Simulation summary

Task: estimate the r2SCAN+rVV10 result for the cesium rubidium neptunium telluride Cs₃RbNp₂Te₆ in C2/m.
Answer: Rb-site Vzz 4.11 ×10²¹ V/m², asymmetry parameter η of the Rb EFG tensor 0.84, absolute value of eQV_zz/h at the rubidium nucleus 13.3 MHz and highest pure quadrupole resonance frequency of rubidium 7.37 MHz

Task: estimate the HSE06 result for the rubidium lead cobalt chloride RbPbCo₂Cl₈ in R-3.
Answer: theoretical VBM–CBM gap 0.05 eV